DFT results

## Au2InGaTe4 in I-42m, tetragonal
DFT (r2SCAN) results
remark: without LO-TO splitting
ω_max(Γ): 201 1/cm